DFT results

r2SCAN+rVV10 run on Cu-Bi compound CuBi (space group No. 51) finished: elastic constant (C44) = 2.2 GPa, elastic constant (C55) = 7.8 GPa, elastic constant (C66) = 45.9 GPa
r2SCAN shifted to the HSE06 gap run on Zn(IO₃)₂ (zinc iodate) (space group No. 4) finished: refractive index at long wavelengths = 2.00, electronic permittivity = 3.98, refractive index at 589 nm = 2.05, birefringence at long wavelengths = 0.188, birefringence at 589 nm = 0.207, Abbe number = 27
r2SCAN+rVV10 run on Ba4OSe3 (space group Pmm2) finished: nearest neighbours (Ba–O) = 2.48 Å, nearest neighbours (Ba–Se) = 3.17 Å
r2SCAN+rVV10 run on rubidium cerium magnesium sulfide Rb₃Ce₂MgS₆ (space group No. 12) finished: mean Bader charge (Rb) = 0.80 e, mean Bader charge (Ce) = 1.96 e, mean Bader charge (Mg) = 1.71 e, mean Bader charge (S) = -1.34 e
DFT (r2SCAN) run on barium calcium fluoride BaCaF₄ (space group No. 123) finished: field gradient Vzz (Ba) = -12.6 ×10²¹ V/m², field gradient's asymmetry (Ba) = 0.00, quadrupole coupling size (Ba) = 72.0 MHz, highest NQR line (Ba) = 36.0 MHz, field gradient Vzz (Ca) = 1.25 ×10²¹ V/m², field gradient's asymmetry (Ca) = 0.00
r2SCAN+SOC run on Na5TlF8 (space group I-4) finished: valence spin splitting = 0.00 meV, conduction spin splitting = 0.00 meV
DFT (r2SCAN) run on Y-Ni-Pt-Al compound Y₂NiPt₄Al₃ (space group No. 115) finished: mean Bader basin volume (Y) = 15.2 Å³, mean Bader basin volume (Ni) = 13.9 Å³, mean Bader basin volume (Pt) = 28.2 Å³, mean Bader basin volume (Al) = 6.7 Å³
r2SCAN+rVV10 run on thallium iron uranium selenide TlFeUSe₃ (space group No. 63) finished: magnetisation = 0.074 T, spin polarisation at Fermi level = -100 %